Calculated properties

crystal  space group  case  method  remark  result
zinc-blende InP  F-43m  +2% biaxial strain in the (001) plane, other dimensions held  PET-OMat-S (machine-learned potential)  -  ΔE vs. the undeformed cell 8.192 meV atom⁻¹; average in-plane stress (tensile positive) 2.364 GPa
β-silicon nitride  -  +1% [0001] uniaxial strain  r2SCAN  -  ΔE vs. the undeformed cell 1.662 meV atom⁻¹; uniaxial stress (tension positive) 5.223 GPa
RuCo3Si4  R3  +5.4% shear strain between [1-100] and [0001]  MACE-MPA-0 (machine-learned potential)  -  ΔE vs. the undeformed cell 12.89 meV atom⁻¹; shear stress 6.700 GPa
ordered Ba0.5Sr0.5HfO3  #225  -3.6% biaxial strain in (001), no Poisson relaxation  PBE  -  ΔE vs. the undeformed cell 55.45 meV atom⁻¹; average in-plane stress (tensile positive) -18.34 GPa
Ni2PtCo2  #160  +2.4% biaxial strain in (0001), no Poisson relaxation  PET-OMat-S (machine-learned potential)  -  ΔE vs. the undeformed cell 20.73 meV atom⁻¹; average in-plane stress (tensile positive) 10.76 GPa
ordered Sc0.5Al0.25Ga0.25N  #156  -2.4% [1-100] uniaxial strain  PET-OMat-S (machine-learned potential)  -  ΔE vs. the undeformed cell 4.072 meV atom⁻¹; uniaxial stress (tension positive) -4.174 GPa
Sn2KRbO3  #166  under biaxial strain of +1% in the (0001) plane  SevenNet-0+D3(BJ) (machine-learned potential)  -  ΔE vs. the undeformed cell 1.259 meV atom⁻¹; average in-plane stress (tensile positive) 0.900 GPa
ilmenite-type zinc metastannate  #148  under biaxial strain of -0.5% in the (10-10) plane  SevenNet-l3i5+D3(BJ) (machine-learned potential)  -  ΔE vs. the undeformed cell 0.403 meV atom⁻¹; average in-plane stress (tensile positive) -1.113 GPa
rutile-type manganese(II) fluoride  -  under biaxial strain of +3.6% in the (001) plane  MACE-MPA-0 (machine-learned potential)  not the ground state  ΔE vs. the undeformed cell 11.53 meV atom⁻¹; average in-plane stress (tensile positive) 3.636 GPa
NbInC2  #186  +2.4% biaxial strain in (11-20), no Poisson relaxation  PET-OMat-S (machine-learned potential)  -  ΔE vs. the undeformed cell 15.87 meV atom⁻¹; average in-plane stress (tensile positive) 6.411 GPa
NaBiS2  I41/amd  +2.4% uniaxial strain along [100], other dimensions held  LDA  -  ΔE vs. the undeformed cell 5.547 meV atom⁻¹; uniaxial stress (tension positive) 3.321 GPa
NiCoW8Si2  #89  under biaxial strain of -4.5% in the (001) plane  MACE-MPA-0 (machine-learned potential)  -  ΔE vs. the undeformed cell 103.8 meV atom⁻¹; average in-plane stress (tensile positive) -27.57 GPa
Sn2Si4C5Ge  #156  +3.6% biaxial strain in (10-10), no Poisson relaxation  SevenNet-0 (machine-learned potential)  -  ΔE vs. the undeformed cell 35.91 meV atom⁻¹; average in-plane stress (tensile positive) 10.34 GPa
PbAl2ZrO6  Imm2  -4.5% biaxial strain in the (010) plane  SevenNet-l3i5 (machine-learned potential)  -  ΔE vs. the undeformed cell 39.58 meV atom⁻¹; average in-plane stress (tensile positive) -13.07 GPa
ZnMg2O3  #164  -1.5% [0001] uniaxial strain  PBEsol+D3(BJ)  -  ΔE vs. the undeformed cell 1.959 meV atom⁻¹; uniaxial stress (tension positive) -4.509 GPa
ordered Hf0.75Zr0.25O2  #121  +2% [001] uniaxial strain  PBEsol  -  ΔE vs. the undeformed cell 3.829 meV atom⁻¹; uniaxial stress (tension positive) 5.766 GPa
Sc2SeTe2  #187  under biaxial strain of +2% in the (0001) plane  PET-OMAD-S (machine-learned potential)  -  ΔE vs. the undeformed cell 10.36 meV atom⁻¹; average in-plane stress (tensile positive) 2.695 GPa
alpha-cristobalite silica  #92  under biaxial strain of +0.75% in the (001) plane  non-SCC DFTB (tight binding)  -  ΔE vs. the undeformed cell 0.333 meV atom⁻¹; average in-plane stress (tensile positive) 0.524 GPa
GaAl2N3  Cm  +1.5% biaxial strain in the (010) plane  PET-OMAD-S (machine-learned potential)  -  ΔE vs. the undeformed cell 5.676 meV atom⁻¹; average in-plane stress (tensile positive) 5.598 GPa
Al2Ga3InN6  #156  under biaxial strain of +2% in the (11-20) plane  PET-MAD-S 1.6 (machine-learned potential)  -  ΔE vs. the undeformed cell 10.75 meV atom⁻¹; average in-plane stress (tensile positive) 7.254 GPa
In3Au2Sb  #160  under biaxial strain of +2% in the (0001) plane  PBEsol  doubtful  ΔE vs. the undeformed cell 5.069 meV atom⁻¹
Ga2AlInN3P  #6  under biaxial strain of -1% in the (001) plane  r2SCAN  -  ΔE vs. the undeformed cell 2.627 meV atom⁻¹; average in-plane stress (tensile positive) -2.949 GPa
MoW2GeSi5  #8  under biaxial strain of +0.75% in the (001) plane  PBE  -  ΔE vs. the undeformed cell 2.280 meV atom⁻¹; average in-plane stress (tensile positive) 3.576 GPa
TaGaBa2O6  #123  +2.4% biaxial strain in (100), no Poisson relaxation  PBEsol  -  ΔE vs. the undeformed cell 16.21 meV atom⁻¹; average in-plane stress (tensile positive) 7.694 GPa
hafnium disulfide  -  freestanding sheet, +3% in-plane uniaxial strain perpendicular to the shortest lattice vector, other dimensions fixed  PBEsol  -  ΔE vs. the undeformed cell 7.534 meV atom⁻¹; 2D uniaxial stress σ (positive in tension) 2.356 N/m
nickel(II) bromide  #166  under biaxial strain of +1.6% in the (0001) plane  CHGNet 0.3.0+D3(BJ) (machine-learned potential)  -  ΔE vs. the undeformed cell 2.006 meV atom⁻¹; average in-plane stress (tensile positive) 0.851 GPa
GeP  -  sheet, +1.5% biaxial strain in its plane  LDA  -  ΔE vs. the undeformed cell 4.347 meV atom⁻¹; average in-plane stress σ_2D (+ tensile, − compressive) 1.449 N/m
Cu7AgO4  #10  under biaxial strain of -0.75% in the (010) plane  PBEsol  -  ΔE vs. the undeformed cell 0.331 meV atom⁻¹; average in-plane stress (tensile positive) -0.476 GPa
InS  -  sheet, +2.4% biaxial strain in its plane  PET-OMat-S (machine-learned potential)  -  ΔE vs. the undeformed cell 8.528 meV atom⁻¹; average in-plane stress σ_2D (+ tensile, − compressive) 1.625 N/m
SRO  #62  applied [010]–[001] shear of +3%  MACE-MPA-0 (machine-learned potential)  -  ΔE vs. the undeformed cell 1.991 meV atom⁻¹; shear stress 1.698 GPa
wurtzite zinc sulphide  #186  +2.4% [11-20] uniaxial strain  r2SCAN  -  ΔE vs. the undeformed cell 3.078 meV atom⁻¹; uniaxial stress (tension positive) 2.256 GPa
NiCoSi4  #166  under biaxial strain of -2.4% in the (0001) plane  GFN1-xTB (tight binding)  doubtful: it relaxed to a cell whose proportions differ from the given one's by over 8%  ΔE vs. the undeformed cell 1.079 meV atom⁻¹; average in-plane stress (tensile positive) 0.274 GPa